Calculated properties

RPBE on rescaled r2SCAN geometries predicts that F in an interstitial position in Re (#194) (lowest-energy site, F coordinated by 4 Re, relative to gas-phase F₂) (remark: not checked against measurements) has an E_sol (no ZPE) of 2.49 eV and a ΔE_sol (with r2SCAN ZPE correction) of 2.55 eV.
RPBE on r2SCAN geometries gives interstitial Ir in Ta2N (P-31m) (remark: not checked against measurements; a lower, disordered structure isn't counted) a heat of solution of Ir from bulk iridium of 6.28 eV.